r²SCAN (VASP, relaxed, k points: 4) predicts that the arsenic impurity occupying silicon site 1 in plane 5, surrounded by 4 Si, at an amorphous Ti0.50Si0.50 contact on silicon (sample 3) has a segregation energy with respect to a bulk site of -0.0647 eV, a ΔΦBn of -0.390 eV and an extra volume due to the impurity atom of 0.758 Å^3.
PET-MAD (a learned potential) predicts that the Si hop along Si²⁺–O–Si³⁺ (across 18, ∠Si–O–Si = 144°) in model A of the SiO2/Si(001) interface at a strain of +3.5% has a site energy difference (final site minus initial site) of 0.164 eV and a migration barrier Em of 0.197 eV.
PET-OMATPES (a learned potential) gives the P-doped Co Σ19(331) grain boundary (large-volume substitutional site) an E_seg per defect of -0.476 eV, a GB energy of 0.814 J m-2 and an excess volume of 0.955 Å.
HSE06 with spin–orbit coupling gives Ga substituting for Si in atomic layer 1 of the interface between amorphous Ti0.33Si0.67 and Si (site 3, coordinated by 2 Ti and 4 Si, sample 2) a segregation energy with respect to a bulk site of -1.37 eV and a ΔΦBn of 0.0609 eV.
r²SCAN (PySCF) predicts that SiCl2 insertion into H3Ge-Cl has a BE of the complex of 21.58 kJ mol⁻¹, a ΔE‡ for insertion of 19.97 kJ mol⁻¹ and a ΔEr of -194.17 kJ mol⁻¹.
r²SCAN (CP2K, on a learned potential's structure) predicts that the Si³⁺–Si³⁺–O jump of O (entry 1, 2.26 Å Si–Si bond, 123° Si–O–Si angle) in SiO2/Si(001) interface model B strained by -6.0% has a site energy difference (final site minus initial site) of 6.46 eV and a migration barrier Em of 7.04 eV.
OrbMol (a learned potential, on PBE0 structures) predicts that the insertion B(OH) + H3Si–GeH3 → H3Si–B(OH)–GeH3 has a ΔEr of -164.84 kJ mol⁻¹ and a singlet-triplet energy gap ΔEST of the attacker of 276.15 kJ mol⁻¹.
PET-MAD (a learned potential, unrelaxed) gives Se for Ge in the film (site 2, with 4 Ti, 2 Ge and 1 Si as neighbours) at a contact of amorphous Ti0.50(Si,Ge)0.50 on Si0.5Ge0.5, sample 3 a segregation energy with respect to a bulk site of -1.94 eV.
r²SCAN (our DFT code, on a learned potential's structure) predicts that the S-doped Ru (10-11) GB (interstitial site 2) has a specific resistance AR of 0.698 fΩ m².
r²SCAN (VASP, free layers: 2, k points: 12, layers: 6) predicts that O on Sc(0001) under -4.8% strain has an O adsorption energy at 1/4 ML coverage of -6.41 eV, a work function change at 1/4 ML of -0.11 eV and an O–surface stretching frequency at 1/4 ML of 368 cm-1.
RPA (VASP) predicts that oxygen on a monolayer of Rh on Os on Pt(111) has an O adsorption energy at 1/4 ML coverage of -1.87 eV, an incremental adsorption energy of O from 1/4 to 1/2 ML coverage of -1.14 eV and an energy of adsorption of additional oxygen from 1/2 up to 1 monolayer coverage of -0.504 eV.
HSE06 gives B jump around site 27 at Si(001)/SiO2 (model B, path Se→Si⁴⁺→O, Se on one O site, Si-O-Si = 153°, 144°) a formation energy (reference: atom in c-Si) of 1.86 eV, a site energy difference (final site minus initial site) of 1.34 eV and a migration barrier Em of 2.92 eV.